Simulation summary

Formula, System, Theory, Density of states within about 0.2 eV of the Fermi level [states/eV per atom], Energy relative to the unstrained cell [meV/atom], "Uniaxial stress, positive in tension [N/m]"
PdTaNbS₆, "atomically thin sheet, uniaxial strain ε_xx = +3%, x ∥ shortest lattice vector", PBE, 0.116, 8.803, 2.882